Simulation summary

ruthenium(IV) oxide in #136, P at a vacancy trap on the O sublattice, P coordination: 3 O, host Ru off-site, includes vacancy creation, reference states: gaseous P2 for P, pure element for removed O
functional: r2SCAN+rVV10 on rescaled r2SCAN geometries
remark: not checked against measurements; run without spin, though r2SCAN would give the crystal moments
solution energy without ZPE correction: 0.78 eV
E$_{sol}$ incl. r2SCAN ZPE: 0.87 eV

2H-molybdenum disulphide in #194, N atom occupying a S lattice site paired with a N atom occupying a S lattice site, 2H polytype, at the measured lattice, charge 0, D3h symmetry, local vibrational mode: the 3rd highest of 4, 2-fold degenerate
functional: r2SCAN
remark: the structure may be metastable in r2SCAN
modal KE fraction on the other defect N: 0.49
mode kinetic energy fraction on one of the two defect N atoms: 0.48

a shorted capacitor of polar (Pca21) Hf0.5Zr0.5O2 (001) between W-ended WN(0001) electrodes, 8 cation planes thick, ordered alloy, NiAs-type WN strained to fit the film, abrupt single-domain model, polarization counted from cubic fluorite
functional: RPBE on r2SCAN+rVV10 geometries
remark: not checked against measurements; the electrode is strained by up to 7.2%; sensitive to spin
internal electric field along the film normal (positive along the polarization): 0.9 MV/cm

a shorted capacitor of polar (Pca21) Hf0.5Zr0.5O2 (001) between W(110) electrodes, 8 cation planes thick, ordered alloy, bcc W strained to fit the film, single domain, polarization counted from cubic fluorite, with Ga in place of all the outermost cations and 1/2 O removed for each outermost cation at its top interface, polarized toward the top interface, at the interface that the polarization points away from
functional: r2SCAN+rVV10
remark: not checked against measurements; an interface reacted
areal density of O(film)–W(electrode) contacts: 18.9 per nm²
d$_{min}$(O_film–W_electrode): 2.07 Å
average O(film)–W(electrode) contact distance: 2.18 Å
areal density of Zr(film)–W(electrode) contacts: 13.9 per nm²
d$_{min}$(Zr_film–W_electrode): 2.94 Å
average Zr(film)–W(electrode) contact distance: 3.41 Å

reaction Ir(acac)(CO)2* + O* → Ir(CH3C(O)CHC(CH2)O)(CO)2* + OH* on Ir(100), acac: acetylacetonate
functional: harmonic transition-state theory on rev-vdW-DF2
remark: this method missed its lab check on barriers; no saddle was found on the path
log10 k$_{fwd}$ (s⁻¹ per site, unit coverages) at 200 °C: 5.2
log10 k$_{fwd}$ (s⁻¹ per site, unit coverages) at 300 °C: 6.4
log10 k$_{fwd}$ (s⁻¹ per site, unit coverages) at 400 °C: 7.4
log10 of the reverse rate constant in s⁻¹ at 300 °C, per site at unit coverages: -0.8

oxygen interstitial (O_i) in amorphous In-Ga oxide with In:Ga = 1:5, site where the 0 charge state forms a peroxide anion, each O coordinated to two Ga, at 1.97 and 2.01 Å for one O and 1.92 and 2.02 Å for the other
functional: r2SCAN
remark: a learned potential made the glass; not checked against measurements, and a related check on crystals missed; one site in one model; includes a lasting rearrangement of the glass
(2−/0) transition level above the valence band: 0.67 eV

a-Ga$_{2}$O$_{3}$, Ga atom (neighbours O at 1.85, 1.86 and 1.94 Å; H at 1.49 Å; nearest metal Ga at 2.91 Å; 1.49 Å from the defect) at interstitial H (charge -1; as H on metal; nearest metals Ga at 1.5 Å, Ga at 2.5 Å, Ga at 2.8 Å, Ga at 3.2 Å and Ga at 3.4 Å)
functional: HSE06 ΔSCF on r2SCAN geometries
remark: not checked against measurements; a learned potential made the glass; usually not the lowest form at this charge; without the cell's charged background, about 0.2 eV higher per unit of positive charge
ΔE$_{B}$(Ga 2p) with respect to the pristine-film Ga average: -0.48 eV

monoclinic zirconium dioxide, Ge atom occupying a Zr lattice site paired with an Al atom occupying a Zr lattice site, charge -3, atom: Al with 6 O at 1.86 to 2.07 Å, part of the defect
functional: r2SCAN ΔSCF
remark: such values missed their lab check, which had only other elements
ΔE$_{B}$(Al 2p) relative to Al_Zr (q = -1): -0.39 eV
initial-state contribution to the Al 2p core-level shift relative to substitutional Al on the Zr site in charge state -1: -0.38 eV
Al 2p XPS shift due to final-state effects (referenced to aluminum substituting for zirconium in the -1 charge state): -0.01 eV